Simulation summary

Compound; Symmetry; Theory; Softest optical mode frequency at q = 0 (negative if unstable) [cm^-1]; ε∞ (isotropic average); n∞ (orientational average); observed
Ge2N2O; No. 36; GGA-PBEsol; 136.3; 4.159; 2.039; Ge2N2O (phase not stated): refractive index = 1.8 (film, GeO2 layer nitrided by long ammonia anneal)